Crystal  Symmetry  Theory  Result
monoclinic BaTe4O9  C2/c, no. 15  r2SCAN  Fröhlich coupling constant α for electrons 3.26; electron-polaron binding energy Eb 166 meV; m*_pol (electron) 3.1 m₀
hexagonal PdBaO3  P63cm, no. 185  r2SCAN  Fröhlich coupling constant α for electrons 3.41; electron-polaron binding energy Eb 125 meV; m*_pol (electron) 4.1 m₀
hexagonal Nb4BaO11  P6322, no. 182  r2SCAN  Fröhlich coupling constant α for electrons 4.64; electron-polaron binding energy Eb 392 meV; hole polaron coupling constant (Froehlich alpha) 4.70; polaronic binding energy of a hole 400 meV
orthorhombic CdBa2Te3  Pnma, no. 62  r2SCAN+rVV10 and r2SCAN  Fröhlich coupling constant α for electrons 1.52; electron-polaron binding energy Eb 26 meV; m*_pol (electron) 0.59 m₀
orthorhombic Al8SiO14  Pmc21, no. 26  r2SCAN  Fröhlich coupling constant α for electrons 2.22; electron-polaron binding energy Eb 208 meV; m*_pol (electron) 1.1 m₀
brannerite-type V2ZnO6  -  r2SCAN  Fröhlich coupling constant α for electrons 3.48; electron-polaron binding energy Eb 224 meV; m*_pol (electron) 8.9 m₀; hole polaron effective mass 2.8 m₀
monoclinic Be2Ge2As3P  C2, no. 5  r2SCAN  Fröhlich coupling constant α for electrons 0.098; electron-polaron binding energy Eb 3.9 meV; m*_pol (electron) 0.37 m₀; hole polaron effective mass 0.33 m₀
monoclinic Mg3Si4O12  Cc, no. 9  r2SCAN+rVV10 and r2SCAN  Fröhlich coupling constant α for electrons 8.06
orthorhombic Sn3Ti2O10  Cmm2, no. 35  r2SCAN  Fröhlich coupling constant α for electrons 3.78; electron-polaron binding energy Eb 251 meV; m*_pol (electron) 5.1 m₀; hole polaron coupling constant (Froehlich alpha) 4.23; polaronic binding energy of a hole 284 meV; hole polaron effective mass 7.5 m₀
SiC  P63mc  r2SCAN  Fröhlich coupling constant α for electrons 0.372; electron-polaron binding energy Eb 45 meV; m*_pol (electron) 0.51 m₀
orthorhombic TiPb15O17  Pmm2, no. 25  r2SCAN+rVV10 and r2SCAN  Fröhlich coupling constant α for electrons 1.36; electron-polaron binding energy Eb 71 meV; m*_pol (electron) 0.73 m₀; hole polaron coupling constant (Froehlich alpha) 2.53; polaronic binding energy of a hole 135 meV; hole polaron effective mass 4.1 m₀
Ca2YW2O8(AsO4)  I41/a  r2SCAN  Fröhlich coupling constant α for electrons 5.13; electron-polaron binding energy Eb 284 meV; m*_pol (electron) 12 m₀